[r2SCAN] InP in F-43m, ordered alloy with N on 1 of 8 P sites, neutral In8P7N cell of symmetry F-43m, in tension along [111], other stresses relaxed: distance between the In-N neighbours that the load stretches most (at 0% tensile strain) = 2.284 Å, distance between the In-N neighbours that the load stretches most (at 1% tensile strain) = 2.300 Å, distance between the In-N neighbours that the load stretches most (at 2.5% tensile strain) = 2.320 Å, distance between the In-N neighbours that the load stretches most (at 5% tensile strain) = 2.356 Å, distance between the In-N neighbours that the load stretches most (at 7.5% tensile strain) = 2.430 Å, distance between the In-N neighbours that the load stretches most (at 8.8% tensile strain) = 2.504 Å